Simulation summary

compound; symmetry; functional; result
CsAgF4; I-4m2; at 0 K, r2SCAN; "largest linear electro-optic coefficient at constant strain 3.74 pm/V; maximum clamped electro-optic figure of merit n³r 11.3 pm/V; clamped (n³r/ε)_max with ε along the field 3.51 pm/V"
trigonal K3Nb3O6(BO3)2; P31m, trigonal; at 0 K, r2SCAN; "largest linear electro-optic coefficient at constant strain 35.92 pm/V; clamped n³r along the optimal direction 289.0 pm/V; max. n³r^S/ε (ε parallel to the field) 14.54 pm/V"
trigonal BaZnO2; P3_121, trigonal; at 0 K, r2SCAN; "largest linear electro-optic coefficient at constant strain 4.14 pm/V; clamped n³r along the optimal direction 31.4 pm/V; max. n³r^S/ε (ε parallel to the field) 2.38 pm/V"
cubic AgI; F-43m, cubic; at 0 K, LDA; "largest linear electro-optic coefficient at constant strain 2.75 pm/V; maximum clamped electro-optic figure of merit n³r 39.7 pm/V; max. n³r^S/ε (ε parallel to the field) 5.46 pm/V"
rhombohedral CsPbF3; -; at 0 K, r2SCAN; "largest linear electro-optic coefficient at constant strain 9.33 pm/V; clamped n³r along the optimal direction 43.3 pm/V; max. n³r^S/ε (ε parallel to the field) 3.17 pm/V"
orthorhombic AgAlCl4; Pmn2_1, orthorhombic; at 0 K, r2SCAN; "largest linear electro-optic coefficient at constant strain 4.10 pm/V; maximum clamped electro-optic figure of merit n³r 20.8 pm/V; max. n³r^S/ε (ε parallel to the field) 2.72 pm/V"
tetragonal Li2SrGeS4; I-42m, tetragonal; at 0 K, r2SCAN+rVV10; "largest linear electro-optic coefficient at constant strain 1.67 pm/V; maximum clamped electro-optic figure of merit n³r 16.4 pm/V; clamped (n³r/ε)_max with ε along the field 1.83 pm/V"
SrOI2; R3m; at 0 K, r2SCAN; "largest linear electro-optic coefficient at constant strain 16.09 pm/V; clamped n³r along the optimal direction 233.2 pm/V; max. n³r^S/ε (ε parallel to the field) 18.62 pm/V"
KLiMoO4; Cc; at 0 K, r2SCAN; "largest linear electro-optic coefficient at constant strain 1.72 pm/V; clamped n³r along the optimal direction 7.2 pm/V; max. n³r^S/ε (ε parallel to the field) 1.27 pm/V"
monoclinic CsGaSbBr7; P2_1/m, monoclinic; at 0 K, the Pockels tensor; "largest linear electro-optic coefficient at constant strain 0.00 pm/V; clamped (n³r/ε)_max with ε along the field 0.00 pm/V; maximum clamped electro-optic figure of merit n³r 0.00 pm/V"
cubic Li3NbO4; I-43m, cubic; at 0 K, r2SCAN; "largest linear electro-optic coefficient at constant strain 1.24 pm/V; clamped n³r along the optimal direction 8.8 pm/V; max. n³r^S/ε (ε parallel to the field) 0.51 pm/V"
monoclinic Na3VSeS3; Cc, monoclinic; at 0 K, r2SCAN; "largest linear electro-optic coefficient at constant strain 11.27 pm/V; maximum clamped electro-optic figure of merit n³r 144.5 pm/V; max. n³r^S/ε (ε parallel to the field) 10.35 pm/V"
triclinic ZnVO2(PO4); P1, triclinic; at 0 K, r2SCAN; "largest linear electro-optic coefficient at constant strain 8.30 pm/V; clamped n³r along the optimal direction 44.0 pm/V; max. n³r^S/ε (ε parallel to the field) 7.07 pm/V"
orthorhombic K4S3Cl2; Cmc2_1, orthorhombic; at 0 K, r2SCAN+rVV10; "largest linear electro-optic coefficient at constant strain 11.75 pm/V; maximum clamped electro-optic figure of merit n³r 66.3 pm/V; clamped (n³r/ε)_max with ε along the field 11.21 pm/V"
KLiHgS2; P3m1; at 0 K, r2SCAN+rVV10; "largest linear electro-optic coefficient at constant strain 14.90 pm/V; maximum clamped electro-optic figure of merit n³r 188.6 pm/V; clamped (n³r/ε)_max with ε along the field 14.86 pm/V"
cubic KCaIrH6; F-43m, cubic; at 0 K, r2SCAN; "largest linear electro-optic coefficient at constant strain 6.96 pm/V; clamped n³r along the optimal direction 45.3 pm/V; max. n³r^S/ε (ε parallel to the field) 4.83 pm/V"
triclinic BaP2O6; P1, triclinic; at 0 K, r2SCAN; "largest linear electro-optic coefficient at constant strain 3.74 pm/V; clamped n³r along the optimal direction 14.9 pm/V; max. n³r^S/ε (ε parallel to the field) 2.30 pm/V"
monoclinic NaLiAs2Se4; Pc, monoclinic; at 0 K, r2SCAN+rVV10; "largest linear electro-optic coefficient at constant strain 27.98 pm/V; maximum clamped electro-optic figure of merit n³r 875.6 pm/V; clamped (n³r/ε)_max with ε along the field 53.03 pm/V"
triclinic Ag2HgI3Cl; P1, triclinic; at 0 K, r2SCAN; "largest linear electro-optic coefficient at constant strain 16.15 pm/V; clamped n³r along the optimal direction 156.0 pm/V; max. n³r^S/ε (ε parallel to the field) 18.33 pm/V"
monoclinic K3NbWO7; Cm, monoclinic; at 0 K, r2SCAN; "largest linear electro-optic coefficient at constant strain 47.77 pm/V; maximum clamped electro-optic figure of merit n³r 391.3 pm/V; max. n³r^S/ε (ε parallel to the field) 12.34 pm/V"
chalcopyrite LiGaTe2; -; at 0 K, r2SCAN; "largest linear electro-optic coefficient at constant strain 5.36 pm/V; maximum clamped electro-optic figure of merit n³r 91.2 pm/V; clamped (n³r/ε)_max with ε along the field 10.13 pm/V"
CsAs4F13; I-4; at 0 K, r2SCAN; "largest linear electro-optic coefficient at constant strain 17.91 pm/V; max. n³r^S/ε (ε parallel to the field) 4.71 pm/V; clamped n³r along the optimal direction 60.5 pm/V"
monoclinic BaCaB8O14; Pm, monoclinic; at 0 K, PBEsol; "largest linear electro-optic coefficient at constant strain 1.54 pm/V; maximum clamped electro-optic figure of merit n³r 9.2 pm/V; max. n³r^S/ε (ε parallel to the field) 0.85 pm/V"
tetragonal Cs2ZnSiO4; I-4, tetragonal; at 0 K, LDA; "largest linear electro-optic coefficient at constant strain 2.62 pm/V; maximum clamped electro-optic figure of merit n³r 16.7 pm/V; max. n³r^S/ε (ε parallel to the field) 1.27 pm/V"
KSrTaO4; I4mm; at 0 K, r2SCAN; "largest linear electro-optic coefficient at constant strain 6.90 pm/V; clamped n³r along the optimal direction 51.4 pm/V; max. n³r^S/ε (ε parallel to the field) 3.13 pm/V"
α-Cs3Sb2Cl9; P-3m1, trigonal; at 0 K, the Pockels tensor; "largest linear electro-optic coefficient at constant strain 0.00 pm/V; clamped (n³r/ε)_max with ε along the field 0.00 pm/V; maximum clamped electro-optic figure of merit n³r 0.00 pm/V"
BaTaO2N; Pmc21; at 0 K, r2SCAN; "largest linear electro-optic coefficient at constant strain 27.27 pm/V; maximum clamped electro-optic figure of merit n³r 443.3 pm/V; clamped (n³r/ε)_max with ε along the field 15.21 pm/V"
hexagonal CsZnSb; P-6m2, hexagonal; at 0 K, r2SCAN+rVV10; "largest linear electro-optic coefficient at constant strain 3.56 pm/V; maximum clamped electro-optic figure of merit n³r 136.3 pm/V; clamped (n³r/ε)_max with ε along the field 9.42 pm/V"
triclinic LiAsP2O7; P-1, triclinic; at 0 K, the Pockels tensor; "largest linear electro-optic coefficient at constant strain 0.00 pm/V; max. n³r^S/ε (ε parallel to the field) 0.00 pm/V; clamped n³r along the optimal direction 0.0 pm/V"
plumboselite (Pb3O2(SeO3)); -; at 0 K, r2SCAN+rVV10; "largest linear electro-optic coefficient at constant strain 3.03 pm/V; maximum clamped electro-optic figure of merit n³r 32.8 pm/V; clamped (n³r/ε)_max with ε along the field 1.53 pm/V"
AgAu3O6; P1; at 0 K, r2SCAN+rVV10; "largest linear electro-optic coefficient at constant strain 4.67 pm/V; maximum clamped electro-optic figure of merit n³r 128.7 pm/V; clamped (n³r/ε)_max with ε along the field 12.58 pm/V"
orthorhombic Zn2NCl; Pna2_1, orthorhombic; at 0 K, r2SCAN; "largest linear electro-optic coefficient at constant strain 11.09 pm/V; max. n³r^S/ε (ε parallel to the field) 3.18 pm/V; clamped n³r along the optimal direction 96.3 pm/V"